Calculated properties

Crystal & Space group & Method & Remark & Formation energy from the elements [eV/atom] & expt. \\
\hline
CaNbNO2 & I4cm & SevenNet-0 (machine-learned potential) & - & -2.21 & - \\
NiRhAl2 & P4/mmm & PET-OMat-S (machine-learned potential) & - & -0.83 & - \\
Ga3AlPBi2As & Pmm2 & r²SCAN+rVV10 & doubtful: it includes the strain energy of another functional's geometry & -0.16 & - \\
PbBaC$_4$N$_4$S$_4$ & C2 & r²SCAN+SOC & - & -0.28 & - \\
IrNbTi$_2$ & P4$_2$/mmc & r2SCAN meta-GGA & - & -0.60 & - \\
Sn$_2$WNb$_5$ & P$\bar{4}$m2 & r2SCAN meta-GGA & - & -0.16 & - \\
InSbSeTe$_2$ & C2/m & rVV10 & - & -0.25 & - \\
Pb$_2$AlYMg & P3m1 & HSE06 hybrid DFT & - & -0.26 & - \\
Co$_2$W$_5$Mo & P$\bar{4}$m2 & DFT (PBEsol) & - & 0.12 & - \\
AlAg$_2$Ca$_3$ & P4/mmm & r2SCAN meta-GGA & - & -0.26 & - \\
CoAuSe$_2$ & P6$_3$/mmc & DFT (PBEsol) & - & -0.21 & - \\
CuAu-type copper gallium diselenide & - & SevenNet-l3i5 (machine-learned potential) & - & -0.48 & CuGaSe2 (I-42d): formation enthalpy = -316.6 kJ/mol, or -0.8203 eV/atom \\
TiSi$_2$C$_3$ & Pmm2 & MS-B86bl & - & -0.11 & - \\
TaSc$_6$SbO$_2$ & Fm$\bar{3}$m & r2SCAN meta-GGA & - & -1.43 & - \\
NiBaCl$_6$ & R$\bar{3}$m & DFT-LDA & - & -1.42 & - \\
In$_2$ZnZr & P4/mmm & PET-OMat-S (machine-learned potential) & - & -0.28 & - \\